Computed values

formula, symmetry, method, plasma frequency [eV], rms Fermi velocity [×10⁵ m/s], resistivity times mean free path [×10⁻¹⁶ Ω m²], lowest plasma frequency [eV], highest plasma frequency [eV], resistivity times mean free path along best axis [×10⁻¹⁶ Ω m²]
CaNbVIr2, "I-4m2, tetragonal", DFT (r2SCAN), 3.11, 3.37, 18.6, 3.10, 3.14, 16.1